At the WC level, tetragonal Mg2SiTe4 (I-42m) (remark: doubtful: the differences between the cells may be largely numerical noise or rounding) shows a G_H of 9.00 GPa, a Hill-averaged Young's modulus of 24.31 GPa, an elastic stiffness constant C11 of 47.87 GPa, an elastic stiffness constant C12 of 15.97 GPa, an elastic stiffness constant C13 of 25.37 GPa and an elastic stiffness constant C33 of 25.62 GPa.
According to HSE12s, cubic InS (Pm-3m) has a calculated energy gap of 0.00 eV. Experimentally, InS (orthorhombic, Pnnm) has a band gap of 1.9 eV.
At the HSE06 level, tetragonal MnCo3Pt2Ni2 (P-4m2) (4 GPa) shows an atomic volume of 12.7 Å³/atom.
At the PBEsol+D3(BJ) level, trigonal In6Te2Se3S (P3m1) (remark: doubtful: it includes the strain energy of another functional's geometry) shows a ΔH_f of -0.34 eV atom⁻¹.
According to HSE06, KMg4PAs2 (P4/mmm) (at 2 GPa) has a lattice parameter a of 4.327 angstrom, a lattice constant c of 9.956 angstrom, a D_calc of 2.825 g/cm3, a nearest-neighbor distance averaged over all atoms of 2.722 angstrom, a minimum first-shell distance around Mg of 2.573 angstrom and a largest Mg–ligand distance in the first coordination shell of 2.698 angstrom.
At the HSE06 level, monoclinic Ba3IrO6 (C2/m) (biaxial ε_∥ = -2.4%, (010) plane) (remark: doubtful: two programs disagree under PBEsol) shows a total magnetic moment per atom of 0.30 Bohr magnetons per atom.
According to rVV10, TiSn3SSe7 (P3m1) (-0.75% biaxial strain in the (0001) plane) (remark: doubtful: the gap is so narrow that the bands may be crossed or inverted) has a calculated energy gap of 0.03 eV.
According to PET-OMat-S (machine-learned potential), TaCo2In (P4/mmm) has a G_H of 51.96 GPa, a Hill-averaged Young's modulus of 139.2 GPa, an elastic stiffness constant C11 of 205.0 GPa, an elastic stiffness constant C12 of 149.2 GPa, an elastic stiffness constant C13 of 106.2 GPa and an elastic stiffness constant C33 of 182.2 GPa.
At the r2SCAN level, Au2NiSn (P4/mmm) shows an elastic stiffness constant C13 of 123.3 GPa, an elastic stiffness constant C33 of 166.9 GPa, an elastic stiffness constant C44 of 19.12 GPa, a ν (Hill average) of 0.427, a longitudinal acoustic velocity (polycrystalline average) of 3.451 km/s and a S-wave velocity of the polycrystalline material of 1.235 km/s.
At the MACE-MPA-0 (machine-learned potential) level, monoclinic La6BiSbO6 (Cm) (remark: without LO-TO splitting) shows a maximum zone-center phonon frequency (no LO-TO splitting) of 423 cm⁻¹.
According to PBE0+SOC, monoclinic C8H7PO2 (P2_1) has a calculated minimum direct energy gap of 4.341 eV.
At the PBEsol level, hexagonal Hf4SnC2As (P-6m2) shows a ΔH_f of -0.97 eV atom⁻¹.